Calculated properties

K₃Ca₂VF₉ (space group #164) was studied in r2SCAN+U, where its net magnetization equals 0.20 Bohr magnetons per atom.
TaFeAl (space group #74) was studied in r2SCAN, where its net magnetization equals 0.00 Bohr magnetons per atom.
cobalt chloride (space group #217) was studied in r2SCAN+U+rVV10, where its net magnetization equals 0.00 Bohr magnetons per atom.
Li₂Cu₂NpTe₄ (space group #12) was studied in r2SCAN+rVV10, where its net magnetization equals 0.37 Bohr magnetons per atom.
Within r2SCAN, VCoNi (space group Cmcm) is found to have a net magnetization of 0.00 Bohr magnetons per atom.
AcMn₂I₈ (space group #12) was studied in r2SCAN+U+rVV10, where its net magnetization equals 0.00 Bohr magnetons per atom.
LaY3Co2 (space group C2/m) was studied in r2SCAN, where its net magnetization equals 0.11 Bohr magnetons per atom.
Ba₃CuTi₂O₈ (space group #12) was studied in r2SCAN+U, where its net magnetization equals 0.07 Bohr magnetons per atom.
Within r2SCAN, Mn4Rh4Pt5 (space group I4/m) is found to have a net magnetization of 0.00 Bohr magnetons per atom.
Y7Au2Te2 (space group Imm2) was studied in r2SCAN, where its net magnetization equals 0.15 Bohr magnetons per atom.
Sc8Fe2Rh (space group C2/m) was studied in r2SCAN, where its net magnetization equals 0.00 Bohr magnetons per atom.
Within r2SCAN, VCrMnIr (space group #216) is found to have a net magnetization of 0.73 Bohr magnetons per atom.